DFT results

compound, symmetry, case, functional, remark, result, experiment
L21 InTiPd₂, -, -, DFT (r2SCAN), -, volume 16.4 Å³/atom, -
MoZnSr₂O₆, "I4/m, #87", -, DFT (r2SCAN), -, energy of formation -2.60 eV/atom, -
Cd₅SeS₄, "R3m, #160", -, r²SCAN+rVV10, -, binding energy of a hydrogen-like donor 24.3 meV; orbital radius of a hydrogen-like donor 32.3 Å; static permittivity that screens a point charge 9.1, -
Pd₈MnTe₂, "C2/m, #12", -, DFT (r2SCAN), -, largest atomic moment 4.26 μB; magnetisation 0.00 T; size of the spin polarisation at Fermi level 0.00 %; lead of parallel spins over the best other order -6 meV per magnetic atom, -
Ni₄Ta₃(1 1 0) surface, "I4/mmm, #139", without spin polarization, DFT (r2SCAN), -, work function 4.75 eV, -
GeI₂Cl, "C2/m, #12", As_Ge, the study of a defect in HSE06 (on r²SCAN+rVV10's structures), -, "defect's acceptor level by HSE06, above the valence-band top 1.95 eV; defect's deepest level by HSE06, from the nearer band edge 1.38 eV; dopant donor level below the conduction-band bottom, by HSE06 1.65 eV", -
Be₅Hf(101̄0) surface, "P6/mmm, #191", -, DFT (r2SCAN), -, surface energy 2.68 J/m2, -
Zn₁₇DyCa, "R3m, #160", -, DFT (r2SCAN), -, volume 15.6 Å³/atom, -
Ga8BiAs7, F-43m, (111) surface, DFT (r2SCAN), may be polar, surface energy 0.89 J/m2, -
CuSiAsTe, "R3m, #160", -, r²SCAN+rVV10, -, net moment 0.00 μB/atom, -
MnMo₁₆W₁₅, "F4̄3m, #216", -, DFT (r2SCAN), the magnetic order is undecided, largest atomic moment 3.32 μB; magnetisation 0.07 T; size of the spin polarisation at Fermi level 17 %, -
In3AlSb4, P-43m, -, hybrid DFT (HSE06), -, calculated least direct gap 0.84 eV, -
Zn₂MgP₂, "P3̄m1, #164", elements: metals, DFT (r2SCAN), -, energy of the cheapest swap of two unlike atoms 1.07 eV, -
Hg8Cd7SnO16, C2/m, (130) surface, DFT (r2SCAN), -, surface energy 0.53 J/m2, -
ζ-Fe2N-type vanadium hemicarbide(1 1 0) surface, -, -, DFT-LDA, -, surface energy 3.61 J/m2, -
Hf₃SiO₈, "P4̄3m, #215", "V_Si[0], Si-rich limit", DFT (r2SCAN), -, defect formation energy 13.21 eV, -
In₄GeSe₄, "Pa3̄, #205", Coᵢ, the study of a defect in HSE06 (with r²SCAN's lattice and size correction), -, "defect's deepest level by HSE06, from the nearer band edge 0.60 eV", -
SnNa₂TeO₆, "P2₁/c, #14", -, G0W0 with spin-orbit coupling, -, calculated band gap 3.73 eV, -
CrBr3, R-3, -, r²SCAN+rVV10, -, shear modulus 13 GPa; Young's modulus 33 GPa, -
Ti3Cu4Al2, P-3m1, -, DFT (r2SCAN), -, energy of formation -0.29 eV/atom, -
MnZrGe(1 0 1) surface, "Pnma, #62", -, DFT (r2SCAN), "on (101), next to Mn and Zr", energy of H2O's fragments side by side in r2SCAN -3.44 eV, -
Ca₃NBr₃, "P2₁/m, #11", -, DFT (r2SCAN), -, shear modulus 22 GPa; Young's modulus 53 GPa, -
Sb₂AsS₂, "C2/m, #12", -, r²SCAN+rVV10, -, energy of a vacancy of S in a face 1.20 eV, -
Ti₅₃HoC₂₇N₂₇, "P1, #1", -, DFT (r2SCAN), -, volume 9.9 Å³/atom, -
Ba2Ge2Se5, Pnma, -, DFT (r2SCAN), -, electronic permittivity by r2SCAN 6.42, -
kesterite-type CZGS, -, -, HSE06+D3, -, calculated band gap 2.16 eV, "band gap = 1.85 eV (kesterite, direct)"
ReSbO6, R-3, -, DFT (r2SCAN), -, shear modulus 93 GPa; Young's modulus 194 GPa, -
Bi₂Sr₅O₂(1 1 0) surface, "Ima2, #46", -, DFT (r2SCAN), -, surface energy 0.61 J/m2, -
Zr₂HfN₃(101̄1) surface, "P3̄m1, #164", -, r²SCAN+rVV10, -, surface energy 2.35 J/m2, -
double perovskite MoMnBa₂O₆, -, -, hybrid DFT (HSE06), -, energy of formation -2.50 eV/atom, -
HgS2, Pbca, -, hybrid DFT (HSE06), -, net moment 0.00 μB/atom, -
CrGa₁₆Pb₇Te₁₆Se₁₆, "C2, #5", -, HSEsol, -, volume 28.7 Å³/atom, -